Simulation summary

hybrid DFT (HSE06) gives the Zn–Zn complex (Zn_Al–Zn_Al) in α-aluminium oxide (charge +1, spin 3/2, about C1 symmetry, nucleus: O with 3 Al at 1.85 to 1.97 Å and 1 Zn at 2.07 Å, 2.69 Å from the atom with the most spin) (remark: the ground state is unsure) a net p-electron spin within the atom's projector augmented-wave sphere of 0.187 electrons.